| compound | case | theory | remark | result |
|---|---|---|---|---|
| low-density non-crystalline InGaZnO4 (mass density 5.53 g/cm³) | Zn atom (bonded to 3 O; to 4 O without the defect; 1.92 Å from the defect) at an O vacancy (charge 0; the missing O was bonded to 2 Ga and 2 Zn; nearest metals Ga at 1.2 Å, Zn at 1.8 Å, Zn at 1.9 Å, Ga at 2.6 Å and Ga at 2.9 Å) | LAK on r2SCAN geometries | such values missed their lab check; a learned potential made the glass | ⁶⁷Zn quadrupole coupling constant (C_Q) -12.1 MHz |
| amorphous oxide of In and Zn in the atomic ratio 1:5 | Zn atom (bonded to 4 O; 3.71 Å from the defect) at an O vacancy (charge 0; the missing O was bonded to 4 Zn; nearest metals Zn at 1.4 Å, Zn at 1.7 Å, Zn at 2.1 Å, Zn at 2.5 Å and Zn at 3.6 Å) | HSE06 on r2SCAN geometries | such values missed their lab check; a learned potential made the glass | ⁶⁷Zn quadrupole coupling constant (C_Q) 18.3 MHz |
| amorphous InGaZnO_x (In/Ga/Zn molar ratio 1/3/2) | Zn atom (bonded to 4 O; 3.51 Å from the defect) at an O vacancy holding one H (charge +1; as H on metal; the missing O was bonded to 3 Ga; nearest metals Ga at 1.7 Å, Ga at 2.0 Å, Ga at 2.2 Å, Ga at 3.5 Å and Ga at 3.5 Å) | LAK on r2SCAN geometries | such values missed their lab check; a learned potential made the glass | ⁶⁷Zn quadrupole coupling constant (C_Q) 25.5 MHz |
| amorphous oxide of In and Zn in the atomic ratio 1:3 | Zn atom (bonded to 4 O at 1.94 to 2.02 Å), defect-free, quenched sample 2 | LAK on r2SCAN geometries | such values missed their lab check; a learned potential made the glass | ⁶⁷Zn quadrupole coupling constant (C_Q) 14.0 MHz |
| amorphous In-Ga-Zn oxide (In:Ga:Zn = 1:3:6) | Zn atom (bonded to 4 O at 1.87 to 2.02 Å), defect-free, quenched sample 4 | DFT-r2SCAN | such values missed their lab check; a learned potential made the glass; the sign means little, as η is near 1 | ⁶⁷Zn quadrupole coupling constant (C_Q) -15.4 MHz; EFG tensor asymmetry 0.93 |
| amorphous InGaZnO_x (In/Ga/Zn molar ratio 5/1/6) | Zn atom (bonded to 5 O; 3.42 Å from the defect) at an O vacancy (charge 0; the missing O was bonded to 2 In and 2 Zn; nearest metals Zn at 2.1 Å, In at 2.3 Å, Zn at 2.3 Å, In at 2.5 Å and Zn at 2.9 Å) | HSE06 on r2SCAN geometries | such values missed their lab check; a learned potential made the glass; it may ionize in a larger cell | ⁶⁷Zn quadrupole coupling constant (C_Q) -18.5 MHz |
| amorphous In-Zn oxide (In:Zn = 1:1) | Zn atom (bonded to 4 O; 3.13 Å from the defect) at an O vacancy (charge 0; the missing O was bonded to 4 In; nearest metals In at 1.7 Å, In at 2.2 Å, In at 2.3 Å, In at 2.6 Å and Zn at 3.1 Å) | HSE06 on r2SCAN geometries | such values missed their lab check; a learned potential made the glass; includes a lasting rearrangement of the glass | ⁶⁷Zn quadrupole coupling constant (C_Q) 16.1 MHz |
| amorphous InGaZnO_x (In/Ga/Zn molar ratio 1/1/4) | Zn atom (bonded to 4 O; 3.49 Å from the defect) at interstitial H (charge -1; as H on metal; nearest metals Ga at 1.5 Å, Ga at 2.3 Å, Zn at 2.5 Å, Zn at 3.0 Å and Ga at 3.1 Å) | LAK on r2SCAN geometries | such values missed their lab check; a learned potential made the glass; usually not the lowest form at this charge | ⁶⁷Zn quadrupole coupling constant (C_Q) 24.8 MHz |
| amorphous oxide of Ga and Zn in the atomic ratio 1:5 | Zn atom (bonded to 4 O; 3.97 Å from the defect) at an O vacancy holding two H (charge +2; as one H on metal and a hydroxyl; the missing O was bonded to 4 Zn; nearest metals Zn at 2.1 Å, Zn at 2.2 Å, Zn at 2.3 Å, Zn at 2.8 Å and Zn at 3.7 Å) | DFT-r2SCAN | such values missed their lab check; a learned potential made the glass | ⁶⁷Zn quadrupole coupling constant (C_Q) 18.8 MHz; EFG tensor asymmetry 0.48 |
| amorphous oxide of In and Zn in the atomic ratio 1:2 | Zn atom (bonded to 4 O; 2.64 Å from the defect) at interstitial H (charge -1; as a hydroxyl; nearest metals Zn at 2.5 Å, Zn at 2.5 Å, In at 2.5 Å, Zn at 2.6 Å and Zn at 2.8 Å) | DFT-r2SCAN | such values missed their lab check; a learned potential made the glass; metals trap two of the electrons, and in HSE06 such forms are almost never as stable as charge +1 | ⁶⁷Zn quadrupole coupling constant (C_Q) 25.4 MHz; EFG tensor asymmetry 0.82 |
| amorphous In-Ga-Zn oxide (In:Ga:Zn = 2:1:1) | Zn atom (bonded to 4 O at 1.89 to 2.25 Å), defect-free, quenched sample 7 | LAK on r2SCAN geometries | such values missed their lab check; a learned potential made the glass | ⁶⁷Zn quadrupole coupling constant (C_Q) -34.5 MHz |
| amorphous InGaZnO_x (In/Ga/Zn molar ratio 2/2/1) | Zn atom (bonded to 4 O at 1.89 to 2.22 Å), defect-free, quenched sample 2 | r2SCAN with semicore states | such values missed their lab check; a learned potential made the glass | ⁶⁷Zn quadrupole coupling constant (C_Q) 24.8 MHz |
| amorphous InGaZnO_x (In/Ga/Zn molar ratio 1/2/1) | Zn atom (bonded to 4 O at 1.89 to 2.10 Å), defect-free, quenched sample 2 | HSE06 on r2SCAN geometries | such values missed their lab check; a learned potential made the glass | ⁶⁷Zn quadrupole coupling constant (C_Q) 22.9 MHz |
| amorphous InGaZnO_x (In/Ga/Zn molar ratio 1/1/2) | Zn atom (bonded to 4 O; 3.71 Å from the defect) at interstitial H (charge +1; as a hydroxyl; nearest metals Zn at 2.4 Å, Zn at 2.6 Å, Zn at 2.9 Å, In at 2.9 Å and In at 3.4 Å) | DFT-r2SCAN | such values missed their lab check; a learned potential made the glass | ⁶⁷Zn quadrupole coupling constant (C_Q) 26.6 MHz; EFG tensor asymmetry 0.53 |
| amorphous oxide of In and Zn in the atomic ratio 2:1 | Zn atom (bonded to 4 O and 1 H; to 5 O without the defect; 1.74 Å from the defect) at interstitial H (charge -1; as H on metal; nearest metals Zn at 1.6 Å, Zn at 1.7 Å, In at 3.0 Å, Zn at 3.3 Å and In at 3.4 Å) | HSE06 on r2SCAN geometries | such values missed their lab check; a learned potential made the glass; usually not the lowest form at this charge | ⁶⁷Zn quadrupole coupling constant (C_Q) 12.5 MHz |
| amorphous InGaZnO_x (In/Ga/Zn molar ratio 4/2/3) | Zn atom (bonded to 4 O; 3.64 Å from the defect) at an O vacancy holding one H (charge -1; as H on metal; the missing O was bonded to 1 In, 1 Ga and 2 Zn; nearest metals In at 1.4 Å, In at 2.1 Å, In at 2.1 Å, Zn at 3.0 Å and Ga at 3.4 Å) | HSE06 on r2SCAN geometries | such values missed their lab check; a learned potential made the glass; metals trap two of the electrons, and in HSE06 such forms are almost never as stable as charge +1; the sign means little, as η is near 1 | ⁶⁷Zn quadrupole coupling constant (C_Q) 24.0 MHz |
| amorphous InGaZnO_x (In/Ga/Zn molar ratio 2/3/1) | Zn atom (bonded to 4 O at 1.86 to 2.08 Å), defect-free, quenched sample 2 | DFT-r2SCAN | such values missed their lab check; a learned potential made the glass | ⁶⁷Zn quadrupole coupling constant (C_Q) -28.8 MHz; EFG tensor asymmetry 0.66 |
| amorphous In-Ga-Zn oxide (In:Ga:Zn = 3:1:2) | Zn atom (bonded to 4 O; 2.48 Å from the defect) at interstitial H (charge -1; as a hydroxyl; nearest metals Zn at 2.5 Å, Ga at 2.6 Å, Zn at 2.6 Å, Zn at 2.6 Å and In at 2.7 Å) | HSE06 on r2SCAN geometries | such values missed their lab check; a learned potential made the glass; it may ionize in a larger cell; metals trap two of the electrons, and in HSE06 such forms are almost never as stable as charge +1; includes a lasting rearrangement of the glass | ⁶⁷Zn quadrupole coupling constant (C_Q) -26.8 MHz |
| amorphous InGaZnO_x (In/Ga/Zn molar ratio 2/1/2) | Zn atom (bonded to 3 O; to 4 O without the defect; 2.59 Å from the defect) at an O vacancy holding two H (charge 0; as two H on metals; the missing O was bonded to 2 In and 2 Zn; nearest metals In at 2.2 Å, In at 2.2 Å, Zn at 2.6 Å, Zn at 3.1 Å and In at 3.7 Å) | DFT-r2SCAN | such values missed their lab check; a learned potential made the glass; the sign means little, as η is near 1 | ⁶⁷Zn quadrupole coupling constant (C_Q) 43.5 MHz; EFG tensor asymmetry 0.95 |
| amorphous InGaZnO_x (In/Ga/Zn molar ratio 2/1/3) | Zn atom (bonded to 5 O; to 4 O without the defect; 2.40 Å from the defect) at interstitial H (charge -1; as a hydroxyl; nearest metals Zn at 2.3 Å, Zn at 2.4 Å, Zn at 2.5 Å, In at 2.5 Å and Zn at 2.7 Å) | LAK on r2SCAN geometries | such values missed their lab check; a learned potential made the glass; it may ionize in a larger cell; metals trap two of the electrons, and in HSE06 such forms are almost never as stable as charge +1; includes a lasting rearrangement of the glass; the sign means little, as η is near 1 | ⁶⁷Zn quadrupole coupling constant (C_Q) 16.9 MHz |
| amorphous oxide of Ga and Zn in the atomic ratio 1:2 | Zn atom (bonded to 4 O; 2.78 Å from the defect) at an O vacancy (charge 0; the missing O was bonded to 2 Ga and 2 Zn; nearest metals Ga at 1.6 Å, Ga at 1.7 Å, Zn at 2.6 Å, Zn at 2.8 Å and Zn at 3.3 Å) | DFT-r2SCAN | such values missed their lab check; a learned potential made the glass; includes a lasting rearrangement of the glass | ⁶⁷Zn quadrupole coupling constant (C_Q) 32.9 MHz; EFG tensor asymmetry 0.17 |
| amorphous InGaZnO_x (In/Ga/Zn molar ratio 3/1/1) | Zn atom (bonded to 4 O; to 5 O without the defect; 2.66 Å from the defect) at an O vacancy (charge +2; the missing O was bonded to 2 In and 2 Zn; nearest metals Zn at 2.2 Å, Zn at 2.7 Å, In at 2.9 Å, Ga at 3.1 Å and Ga at 3.1 Å) | DFT-r2SCAN | such values missed their lab check; a learned potential made the glass | ⁶⁷Zn quadrupole coupling constant (C_Q) 11.1 MHz; EFG tensor asymmetry 0.49 |